r2SCAN meta-GGA run on Ga2BiSe4 (P4/nnc), Vac_Ga^× center finished: change of the net moment by a vacancy = 1 μB
an optimally tuned hybrid with spin-orbit coupling run on Al2InAs3 (Cc) finished: calculated band gap = 2.1 eV
r2SCAN+rVV10 run on Bi2AgCa (P4/nmm) finished: shear modulus = 18 GPa, Young's modulus = 48 GPa
DFT (PBEsol) run on Pa15SbN16 (Im-3m) finished: formation energy = -1.6 eV/atom
HSE06 hybrid DFT run on Cd15CaO16 (Im-3m) finished: formation energy = -1.2 eV/atom
r2SCAN0 run on thortveitite-type Sc2Si2O7 finished: net magnetic moment = 0.0 μB/atom
r2SCAN meta-GGA run on ScCuSrTe3 (Cmcm) finished: density = 5.71 g/cm³, energy above competing phases = -3 meV/atom, cohesive energy = 4.05 eV/atom
r2SCANh run on Al7InLi8Rb16H48 (C2/m) finished: calculated band gap with spin-orbit coupling = 3.42 eV, density = 2.50 g/cm³, energy above competing phases = 7 meV/atom
DFT (PBEsol) run on A15 PtNb3 (110) surface finished: surface energy = 2.9 J/m2
r2SCAN meta-GGA run on Al2Ti5C3 MAX phase (0001) surface (remark: on the Al side of (0001), nearest to Al) finished: barrier to splitting adsorbed H2O in r2SCAN = 0.48 eV, transition-state energy for splitting H2O in r2SCAN = -0.103 eV
r2SCAN meta-GGA run on AlCo8 (I4/mmm) finished: volume = 11 Å³/atom
r2SCAN meta-GGA run on Tl3Te2 (P-3m1) finished: formation energy = -0.3 eV/atom